[DFT-PBEsol] Ta₅Ru₃ in Cmmm: lowest ω_opt(Γ) (< 0 if imaginary) = 96.32 1/cm, EPC constant λ = 0.475, average distance an electron travels between collisions at 300 K = 7.407 nm
[MS-B86bl] Sn₂Si₃C₃ in Pm: formation energy per atom = 0.35 eV/atom
[MEAM (force field)] V₅Ni in P2/m: volume = 13.2 Å³ per atom
[DFT-HSE06] MgCd₃STe₃ in Amm2: theoretical smallest valence-to-conduction band gap at the same k-point = 1.456 eV
[DFT-PBEsol] Zr₂AgAl in Pmmm: resistivity ρ at 300 K = 26.6 μΩ cm
[HSE06+D3(BJ)] HfTi3S3Se5 in P3m1: lowest ω_opt(Γ) (< 0 if imaginary) = 23.85 1/cm
[r2SCAN+SOC] In₃GaP₃Sb in Pm: volume = 26.5 Å³ per atom
[DFT-PBEsol] Ba2NCl in R-3m: compression modulus = 46 GPa
[rVV10] GeFBr in Pmn21: volume = 21.8 Å³ per atom
[DFT-PBEsol] Pd₂AgAs in Fm3̄m: formation energy per atom = -0.16 eV/atom
[SevenNet-l3i5 (machine-learned potential)] Sc₂Ni₂Si in Immm, ε_biax = -2.25% in the (001) plane, all other strains zero: lowest ω_opt(Γ) (< 0 if imaginary) = 126.4 1/cm
[DFT-HSE06] Ca₃SeC₃ in P6̄m2, +1% (0001) biaxial strain: volume = 19.4 Å³ per atom
[DFT-PBEsol] Rb₂Fe₃IrAs₄ in C222 (remark: doubtful): formation energy per atom = -0.34 eV/atom
[vdW-DF2] SnPb₅Si₂ in Amm2: formation energy per atom = 0.29 eV/atom
[SevenNet-l3i5 (machine-learned potential)] PdNi₂Al₃ in P4/mmm: volume = 12.9 Å³ per atom
[optPBE-vdW] CmPt₂ in Fd3̄m: formation energy per atom = -1.06 eV/atom
[HSE06+D3(BJ)] SrMnAs in P4/nmm (remark: not the ground state; doubtful: it relaxed to a cell whose proportions differ from the given one's by over 8%): lowest ω_opt(Γ) (< 0 if imaginary) = 92.70 1/cm
[DFT-PBEsol] K₃RbPd₂H₄ in Amm2: conduction-band effective mass = 0.30 m0
[SevenNet-l3i5+D3(BJ) (machine-learned potential)] MgCdZnS₃ in R3m: formation energy per atom = -1.00 eV/atom
[evGW0@PBEsol] HfTiPtS6 in P3m1: theoretical band-gap energy = 1.33 eV
[DFT-r2SCAN] Ti₂NbSb in P4/mmm: lattice parameter a = 3.481 angstrom, c lattice constant = 5.975 angstrom, ρ = 7.118 g/cm3, avg. NN distance rNN = 2.870 angstrom
[SCAN] InSn in P4/mmm: electronic density of states near the Fermi level (within about 0.2 eV) = 0.550 states/eV per atom, orientationally averaged unscreened plasma frequency = 9.608 eV, ab-plane unscreened plasma frequency = 10.01 eV, Drude ħω_p (c-axis component) = 8.759 eV, ⟨ρλ⟩ (orientational average) = 7.599 10⁻¹⁶ Ω m², in-plane ρλ product = 7.159 10⁻¹⁶ Ω m²
[DFT-HSE06] SrAgPO₄ in I4̄: theoretical smallest valence-to-conduction band gap at the same k-point = 4.440 eV
[PBEsol+DMFT] ZrRh3B in Pm-3m: maximum PM-phase persistent d-shell moment = 0.000 μB, highest instantaneous on-site magnetic moment of the d electrons = 1.213 μB